Calculated properties

The (11-20) surface plane of SSeZn2 (R3m) (7.8 Å thick film) was studied in HSE06@PBE, where its ionization energy equals 6.59 eV. The (010) surface plane of BiGe2SbTe5 (Cm) (9.1 Å thick film) was studied in DFT (LDA), where its electron affinity equals 4.67 eV. A neutral Si-on-Ni antisite in NiSi3P4 (Fmm2) (under +0.75% of biaxial strain in the (110) plane, 32-atom cell, from the pure elements) was studied in MACE-MPA-0 (machine-learned potential), where its formation energy equals 3.17 eV. Within DFT (PBEsol), the (010) surface plane of AlTi (C2/m) (7.3 Å thick film) is found to have a density of states within about 0.2 eV of the Fermi level of 0.940 states/eV per atom.